Simulation summary

Within r²SCAN+rVV10, a C atom (in C5H7O2; bonded to O and 2 C, and to Rh of the surface; one of 2 alike) of the adsorbed product of the step Cu(acac)2 → Cu(acac)* + acac* on clean (111) surface of rhodium (1.01 nm⁻² coverage) (remark: the product may have lower forms) is found to have a bond length C-O of 1.38 Å, a shortest bond length C-C of 1.49 Å, a longest bond length C-C of 1.51 Å, a bond length C-Rh (to the surface) of 2.08 Å and a height above the adsorbate-free surface's top heavy atom of 2.0 Å.
Within r²SCAN on r²SCAN+rVV10 geometries, intact adsorbed HI on NiSi(010) (clean surface, Pnma indexing, b = shortest axis) (0.89 nm⁻² coverage) (remark: the thin slab distorts; the surface is metastable, as it has a lower form; at best metastable, as a reacted form is lower) is found to have a work function with the adsorbate of 4.21 eV.
Within r²SCAN+rVV10, Hf<sub>0.5</sub>Zr<sub>0.5</sub>O<sub>2</sub> (polar orthorhombic Pca2₁) doped with Gd on 12.5% of the cation sublattice and charge-balanced by vacancies on 3.12% of O sites ((001) film, ε<sub>xx</sub> = ε<sub>yy</sub> = +2%, single SQS cell (Hf<sub>14</sub>Zr<sub>14</sub>Gd<sub>4</sub>O<sub>62</sub>), lowest unconstrained switching pathway found, 32 f.u. switched) (remark: 4f levels left out) is found to have a volume per cation site (at the transition state) of 35.35 Å³ and a calculated band gap (at the transition state) of 4.29 eV.
Within ωB97X-D3(BJ), the gas-phase transition state of Si(OCH<sub>3</sub>)<sub>4</sub> + SiH<sub>3</sub>N(CH<sub>3</sub>)<sub>2</sub> -> Si(N(CH<sub>3</sub>)<sub>2</sub>)(OCH<sub>3</sub>)<sub>3</sub> + SiH<sub>3</sub>OCH<sub>3</sub> (ligand exchange) (elementary reaction 2 of 2 in the spin-singlet route) is found to have a Si-O distance (bond that the reaction forms) of 1.83 Å and a Si-O Mayer bond order (bond that the reaction forms) of 0.62.
The etch step (*Ge)SiH2(OH) + HF(g) → *GeH + SiH2F(OH)(g) (HF breaking the last Si-Ge back bond) on H-covered Ge(111) with one adatom bound to each topmost Ge (A<sub>cell</sub> = 1.25 nm²) was studied in RPBE//r²SCAN+rVV10 (remark: not checked against measurements), where its adsorption energy before reaction (negative if bound) equals -0.19 eV, its reaction energy (from the separated reactants to the separated products) equals -1.25 eV, its reaction energy (from the separated reactants to the adsorbed products, before desorption) equals -1.02 eV and its desorption energy of the gaseous product equals -0.23 eV.
Within DFT-r2SCAN, Rh on N's site in ZrN (Fm-3m) is found to have a Bader charge of Rh of -1.81 e, a magnetic moment of Rh of 0 μB, a relaxation volume of 14.8 Å³ and a shortest Rh-Zr distance of 2.47 Å.
Within HSE06 ΔSCF on r²SCAN+rVV10 geometries, a surface O atom (bonded to H and 2 Ti; level with the adsorbate-free surface's top heavy atom) beside reacted acetylacetone (enol) (split into C5H7O2 (on Ti) and H (on O)) on clean rutile TiO<sub>2</sub>(110) surface (0.87 nm⁻² coverage) (remark: other products may be lower) is found to have a core-level O 1s binding energy (from the vacuum level of the adsorbate-free surface, calibrated to one measured line) of 537.37 eV and a core-level O 1s binding-energy shift (relative to the substrate's own line) of 1.23 eV.
Within DFT-r2SCAN, a Ga atom (bonded to 6 O; to 5 O without the defect; 2.40 Å from the defect) at interstitial H (charge -1; as a hydroxyl; nearest metals Ga at 2.4 Å, Zn at 2.5 Å, In at 2.6 Å, Zn at 2.8 Å and Zn at 2.8 Å) in amorphous In-Ga-Zn-O (In:Ga:Zn = 1:3:2) (remark: not checked against measurements; a learned potential made the glass; metals trap two of the electrons, and in HSE06 such forms are almost never as stable as charge +1; without the cell's charged background, about 0.2 eV higher per unit of positive charge; with the core hole its sign may differ) is found to have an initial-state Ga 1s binding-energy shift (relative to its element's mean in the defect-free film) of -0.20 eV and an initial-state Ga 1s binding-energy shift (relative to the same atom without the defect) of -0.21 eV.
A C atom (in C6H4N3; bonded to N and 2 C; one of 2 alike) of reacted benzotriazole (split into C6H4N3 (on Hf) and H (on O)) on clean monoclinic HfO<sub>2</sub>(-111) slab (0.76 nm⁻² coverage) was studied in r²SCAN+rVV10 (remark: other products may be lower), where its bond length C-N equals 1.36 Å, its shortest bond length C-C equals 1.40 Å, its longest bond length C-C equals 1.41 Å and its height above the adsorbate-free surface's top heavy atom equals 2.6 Å.
A Si dangling bond (backed by three Si, a model of the Pb1 centre) with added CH3 near the interface of Si<sub>4</sub>O<sub>5</sub>N<sub>2</sub> layer on Si(001) (located in Si, interface 2 at a distance of 1.1 Å) was studied in DFT-HSE06 (remark: one site in one model; the site was built around H, so may be tight; a lower structure may be missing; its depth differs with its charge; not checked against measurements), where its binding energy (positive if bound) relative to a free CH3 radical (charge 0 before and after) equals 1.64 eV, its binding energy (positive if bound) relative to a free CH3 radical (Fermi level at the VBM of Si) equals 1.51 eV, its binding energy (positive if bound) relative to a free CH3 radical (Fermi level at mid-gap of Si) equals 1.64 eV and its binding energy (positive if bound) relative to a free CH3 radical (Fermi level at the CBM of Si) equals 1.64 eV.
A Ga atom (bonded to 5 O at 1.90 to 2.01 Å) in amorphous In-Ga oxide (In:Ga = 1:2) (defect-free, quenched sample 4) was studied in r²SCAN with semicore states (remark: such values missed their lab check; a learned potential made the glass), where its quadrupole coupling C_Q of ⁷¹Ga equals 19.5 MHz.
Within DFT-PBEsol, solute Ar at a Σ = 3 (110) twist boundary in BCC Mo (solute coverage of one atom per 0.84 nm²) (remark: the same calculation in r2SCAN missed its lab check) is found to have a segregation energy from a substitutional site in bulk Mo (negative if bound) (most stable site) of -0.48 eV.
Within HSE06//r²SCAN+rVV10, the removal of one surface atom as NH3(g) on (10-10) surface of GaN, capped with one NH<sub>2</sub> per top-layer Ga and one H per top-layer N, after uptake of 2.0 HF per nm² (0.99 nm² slab cell) (remark: not checked against measurements; an upper bound) is found to have a removal energy (at the easiest site found, with any ligands taken from the surface) of 0.32 eV.
Within r²SCAN+rVV10, a single Nb adatom at an A step (with a square microfacet) of Ir(111) is found to have an energy at the step's foot relative to the terrace of -1.529 eV.
Chromium replacing aluminum in ordered Ga<sub>0.5</sub>Al<sub>0.5</sub>Sb (P-4m2, tetragonal) (chemically ordered alloy, elemental reservoirs (Δμ<sub>i</sub> = 0 for all species)) was studied in DFT-HSE06 (remark: a hybrid suits this metal reservoir poorly; not checked against measurements), where its formation energy with Fermi level in mid gap equals 1.53 eV, its most stable charge with Fermi level in mid gap equals -1 e, its formation energy with Fermi level at valence band top (charge +1) equals 1.67 eV, its formation energy with Fermi level at valence band top (charge 0) equals 1.69 eV, its formation energy with Fermi level at valence band top (charge -1) equals 2.08 eV and its formation energy with Fermi level at valence band top (charge -2) equals 3.12 eV.
Within rev-vdW-DF2 on r²SCAN+rVV10 geometries, one Nb atom on free-standing monolayer 1H-MoS2 with Nb in place of one Mo (remark: not checked against measurements; a trap on the path costs more to leave; assumes that the spin changes freely) is found to have a barrier to pass through the sheet from where it lands of 2.31 eV.
AlHCl<sub>2</sub>* on Al/Cu-terminated θ-CuAl<sub>2</sub>(101) was studied in RPBE//rev-vdW-DF2 (remark: the same calculation in rev-vdW-DF2 missed its lab check), where its adsorption energy (negative if bound) equals -0.77 eV and its formation energy (against Al(s), HCl(g) and H2(g)) equals -2.39 eV.
Pt on W's site in amorphous Ni55W45 (mean over sites) was studied in RPBE on r²SCAN geometries (remark: not checked against measurements; a learned potential made the glass; only 1 site gave a value), where its substitution energy (against bulk Pt and bulk W) equals -0.29 eV.
Within DFT-HSE06, a threefold-coordinated Si site (two Si neighbors, one O neighbor) with Cl added to its dangling bond near the HfSiO<sub>4</sub>/Si(001) boundary (0.7 Å deep in Si, interface 1, top HfSiO<sub>4</sub>/Si(001) interface) (remark: one site in one model) is found to have a net spin moment (charge state 0) of 0.00 μB, a length of the Cl atom's shortest bond, to Si (charge state 0) of 2.079 Å and an intrinsic atomic orbital (IAO) charge of the Cl atom (charge state 0) of -0.28 e.
A Zn atom (bonded to 3 O; to 4 O without the defect; 1.81 Å from the defect) at an O vacancy (charge 0; the missing O was bonded to 2 Ga and 2 Zn; nearest metals Ga at 1.3 Å, Zn at 1.8 Å, Zn at 2.0 Å, Ga at 2.4 Å and Ga at 3.2 Å) in amorphous In-Ga-Zn oxide (In:Ga:Zn = 1:2:1) was studied in HSE06 on r²SCAN geometries (remark: such values missed their lab check; a learned potential made the glass; includes a lasting rearrangement of the glass), where its quadrupole coupling C_Q of ⁶⁷Zn equals 30.0 MHz.
Within DFT-r2SCAN, a Zn atom (bonded to 4 O; 3.45 Å from the defect) at interstitial H (charge -1; as H on metal; nearest metals Zn at 1.6 Å, In at 1.9 Å, Ga at 3.4 Å, Zn at 3.5 Å and Zn at 3.5 Å) in amorphous In-Ga-Zn-O (In:Ga:Zn = 2:1:2) (remark: not checked against measurements; a learned potential made the glass; usually not the lowest form at this charge; without the cell's charged background, about 0.2 eV higher per unit of positive charge; with the core hole its sign may differ) is found to have an initial-state Zn 1s binding-energy shift (relative to its element's mean in the defect-free film) of 0.23 eV and an initial-state Zn 1s binding-energy shift (relative to the same atom without the defect) of -0.11 eV.
Within HSE06 on r²SCAN geometries, an O atom (bonded to 1 In and 2 Ga; 3.94 Å from the defect) at interstitial H (charge -1; as H on metal; nearest metals In at 1.9 Å, In at 2.1 Å, Ga at 2.8 Å, In at 3.0 Å and Ga at 3.0 Å) in amorphous In-Ga-Zn oxide (In:Ga:Zn = 1:4:1) (remark: such values missed their lab check; a learned potential made the glass; usually not the lowest form at this charge) is found to have a quadrupole coupling C_Q of ¹⁷O of 6.23 MHz.
Within r²SCAN+rVV10, the band of the bend of OH bonded to Hf and Si (the higher in wavenumber of 2 such; one mode per cell) at the reacting site after the step Hf-O-H* + InMe3 → Hf-O-InMe2* + CH4 (earlier: HfCl4 binds at O-H and loses Cl as HCl, then H2O replaces the grafted group's Cl with OH, releasing HCl (three times)) on α-cristobalite SiO<sub>2</sub>(101) surface with 4.9 single silanol groups per nm² (1.6 nm² per periodic cell) (remark: not checked against measurements; the product may have lower forms) is found to have an infrared intensity (per cell, field normal to the surface) of 40 km/mol.
Within r²SCAN-D4//ωB97X-D3(BJ), the gas-phase protolysis RuOF4 + CH3CH(CH3)OH → RuO(CH3CH(CH3)O)F3 + HF (remark: the same calculation in ωB97M-V missed its lab check on activation energies) is found to have an activation enthalpy at 298 K (from separated reactants, singlet path) of -35.0 kJ/mol.
Within DFT-r2SCAN, a nitrogen interstitial next to boron replacing aluminum in wurtzite aluminum nitride (P6<sub>3</sub>mc, hexagonal) (defect charge +1, Cs point symmetry) (remark: the ground state's spin is unsure) is found to have a bond length N-N (at the defect) of 1.277 Å, a mean distance from B to 4 N neighbours (for the defect's B) of 1.622 Å and a net spin moment of 2 μB.
Within r²SCAN+rVV10 on r²SCAN geometries, the recoil ejection of O from the surface of 2×1-reconstructed Si<sub>0.5</sub>Ge<sub>0.5</sub>(100) with one H on each dimer atom, modified by adding O at 3.3 per nm² (PKA: O with 2 O–Si bonds to the surface, depth from topmost atom: 1.36 Å, direction: outward normal, cell: 1.22 nm², temperature: 0 K) (remark: not checked against measurements) is found to have a frozen-atom removal energy (to take neutral O far away with every atom frozen) of 8.66 eV.
A Ga atom (bonded to 4 O at 1.81 to 1.90 Å) in amorphous In-Ga-Zn-O (In:Ga:Zn = 1:3:6) (quenched sample no. 5, free of defects) was studied in LAK on r²SCAN geometries (remark: such values missed their lab check; a learned potential made the glass), where its quadrupole coupling C_Q of ⁷¹Ga equals -10.3 MHz.
Within HSE06 on r²SCAN geometries, an O atom (bonded to 1 In and 3 Zn; 3.21 Å from the defect) at interstitial H (charge -1; as a hydroxyl; nearest metals Zn at 2.6 Å, In at 2.7 Å, Ga at 2.8 Å, Zn at 2.8 Å and In at 2.8 Å) in amorphous In-Ga-Zn-O (In:Ga:Zn = 5:1:6) (remark: such values missed their lab check; a learned potential made the glass; it may ionize in a larger cell; metals trap two of the electrons, and in HSE06 such forms are almost never as stable as charge +1; the sign means little, as η is near 1) is found to have a quadrupole coupling C_Q of ¹⁷O of 2.57 MHz.
an As vacancy with added H near the interface of Al2O3 on cation-terminated In0.5Ga0.5As(001) (4.9 Å into the In0.5Ga0.5As from interface 1, the upper cation-terminated (001) face of In0.5Ga0.5As against Al2O3) was studied in DFT-r2SCAN (remark: one site in one model; shallow levels aren't counted), where its stable charge with the Fermi level at the VBM of In0.5Ga0.5As equals 2 e and its stable charge with the Fermi level at the CBM of In0.5Ga0.5As equals 0.00 e.
gaseous SbH2(OiPr) (name: dihydrido(isopropoxo)antimony) was studied in G0W0@ωB97X-D3(BJ)//ωB97X-D3(BJ), where its binding energy of occupied level 1 (counted from the highest, with levels of like energy grouped) equals 9.8 eV.
H<sub>3</sub>O⁺ attack on Si(SiH<sub>3</sub>)<sub>2</sub>F-SiH<sub>3</sub> (a molecular model of silicon) in water with hydrolysis of the Si–Si bond (microsolvated by 3 extra waters, 1 mol/L etchant, associative route) was studied in DLPNO-CCSD(T)/CBS//B3LYP-D4 plus ωB97M-V/SMD solvation (remark: this method missed its lab check; a structure keeps a stray imaginary mode; probably too high, as the hydronium must stay beside the bond), where its Gibbs energy of the intermediate relative to the separated reactants (adduct, 25 °C) equals 104.7 kJ/mol.
Within optB88-vdW//rev-vdW-DF2, Mo(CO)6* splitting into Mo(CO)5* and CO* on the (112) facet of tetragonal MoSi2, Si-terminated, with 4.8 H per nm² preadsorbed (cell cross-section 1.65 nm^2) (remark: the same calculation in rev-vdW-DF2 missed its lab check on clean surfaces' barriers; any barrier to entering the layer is left out) is found to have an energy of the transition state relative to the gas-phase reactant of 0.11 eV.